When hexagonal yttrium sulfofluoride is calculated with hybrid DFT (HSE06), the energy of formation is -3.22 eV/atom. When Sn4Co (#68) (cell parameters taken from AuSn4) is calculated with DFT (r2SCAN) (remark: doubtful), the theoretical band gap is 0.00 eV. When disilicon hexaiodide (#148) is calculated with HSE06+D3, the bulk modulus is 4 GPa. We ran DFT (LDA) on AlIn3As2Sb2 (#115) (+2.4% uniaxial deformation along [100]) and found that its theoretical band gap is 0.00 eV. We ran DFT (r2SCAN) on Ga4BP5 (#160) (at 3 GPa) and found that its hole mass (harmonic mean over directions) is 0.239 m_e. We ran hybrid DFT (HSE06) on HgInPd10Se2 (#139) (+2% biaxial strain parallel to (001)) and found that its density of states within about 0.4 eV of the Fermi level is 0.242 states/eV per atom. We ran DFT (r2SCAN) on Mg4SiGe3P2As6 (P1) and found that its longest distance from As to its first shell of neighbours is 2.636 Å. We ran optB88-vdW on Zr2SrCaO6 (#121) (at 4 GPa) and found that its theoretical smallest direct gap is 3.771 eV.